Computed values

alpha-Al2O3 in R-3c, Al-site vacancy paired with Cl on the O site, charge -1, spin 1/2, about C1 symmetry, nucleus: Al with 6 O at 1.82 to 2.00 Å, 1.88 Å from the atom with the most spin by HSE (remark: the isotropic part lacks core polarization) → principal ²⁷Al hyperfine coupling of smallest magnitude -15.9 MHz, principal ²⁷Al hyperfine coupling of second-largest magnitude -19.9 MHz, principal ²⁷Al hyperfine coupling of largest magnitude -20.1 MHz
aluminum nitride AlN, N on the Al site, charge -3, spin 1/2, about C1 symmetry, nucleus: Al with 4 N at 1.83 to 1.90 Å, 3.64 Å from the atom with the most spin by HSE (remark: the isotropic part lacks core polarization) → principal ²⁷Al hyperfine coupling of smallest magnitude 4.23 MHz, principal ²⁷Al hyperfine coupling of second-largest magnitude 4.67 MHz, principal ²⁷Al hyperfine coupling of largest magnitude 5.86 MHz